Within mBEEF, RbPrSe2 (space group R-3m) (at 0.5 GPa) is found to have a mean Fermi velocity ⟨v_F⟩ of 0.472 10⁵ m/s, a spin polarization near the Fermi level of 100 % and a highest spin moment of any atom of 1.952 Bohr magnetons. MgSc2O4 (space group Cmce) was studied in HSEsol, where its calculated energy band gap equals 5.11 eV. Within rMS-RPBEl, Rh2Pt3Cu2 (space group R3m) (at 8 GPa) is found to have an average DOS within approximately ±0.2 eV of the Fermi level of 1.176 states/eV per atom. Ga5Al3As8 (space group R3m) (+1% axial strain in the [11-20] direction) was studied in r2SCAN, where its volume per atom equals 22.9 A^3/atom. MnPd5 (space group Amm2) was studied in PBEsol, where its lattice constant a equals 4.470 angstrom, its b equals 8.179 angstrom, its length of lattice vector c equals 4.739 angstrom, its ρ_calc equals 11.25 g/cm3 and its average nearest-neighbor distance equals 2.718 angstrom. Within MS0, NdPt2SiGe (space group I4mm) (+3.6% shear deformation between [001] and [100]) is found to have a net spin moment of 0.65 μB per atom. Pb2Cd3Se3Te2 (space group R3m) was studied in SevenNet-0 (machine-learned potential), where its volume per atom equals 36.0 A^3/atom. Within HSE06, Ni3Co2 (space group C2/c) is found to have a calculated energy band gap of 0.00 eV.